When Au migration by the vacancy mechanism in TiTaN2 (I41/amd) (an ordered alloy, on N's site, paired with a vacancy of N) is calculated with r2SCAN, the Bader charge of Au (at the transition state) is -1.15 e, the magnetic moment of Au (at the transition state) is 0 μB, the relaxation volume (at the transition state) is 21.4 Å³, the shortest Au-Ti distance (at the transition state) is 2.39 Å, the shortest Au-N distance (at the transition state) is 2.47 Å and the shortest Au-Ta distance (at the transition state) is 2.47 Å.